According to r2SCAN, the (01-11) surface of CaZn2N2 in P-3m1 (remark: on (01−11), C next to Ca, H to Ca and N) has a barrier to splitting gaseous CH4 in r2SCAN of 0.80 eV, a barrier to splitting adsorbed CH4 in r2SCAN of 0.93 eV and a transition-state energy for splitting CH4 in r2SCAN of 0.80 eV.

According to r²SCAN+rVV10, KSc12S16 in R-3m, No. 166 has a magnetic moment of 0.00 μB/atom.

According to r²SCAN+D4, PtTe2 in P-3m1, No. 164 has a shear modulus of 34 GPa and a Young's modulus of 84 GPa.

At the r2SCAN level, a Va(N)[0] center in Sr2TaN3 in C2/c, No. 15 shows a change of the net moment by a vacancy of 1 μB.

According to r2SCAN, ordered Ta0.8Nb0.2C in R-3m, No. 166 has a magnetic moment of 0.00 μB/atom.

According to r2SCAN, GdV3O6 in C2/m, No. 12 has a formation energy of -2.90 eV/atom.

According to r2SCAN, Sc2RuPd in Pmma has a volume of 17.0 Å³/atom.

At the r2SCAN level, La2OTe2 in Pmmn shows a theoretical least direct gap of 0.79 eV.

At the r²SCAN+U level, MnFeTiSb2(PO4)6 in P1, No. 1 shows a shear modulus of 41 GPa and a Young's modulus of 102 GPa.

At the r2SCAN level, Ta3AlC (1 3 1) in Cmcm, No. 63 shows a surface energy of 2.75 J/m2.

At the r2SCAN level, Sb4Si3O12 in I-43d, No. 220 shows a theoretical least direct gap of 4.66 eV.

At the HSE06 level, In2VO4(AsO4) in Pmmn, No. 59 shows a theoretical least direct gap of 4.06 eV.